Computed values

formula, space group, functional, shear modulus (Hill average) [GPa], Young's modulus (Hill average) [GPa], elastic constant C11 [GPa], elastic constant C12 [GPa], elastic constant C44 [GPa], Poisson's ratio (Hill average)
B2 LiMg, Pm-3m, SevenNet-0 (machine-learned potential), 10.84, 28.80, 33.38, 25.12, 20.22, 0.328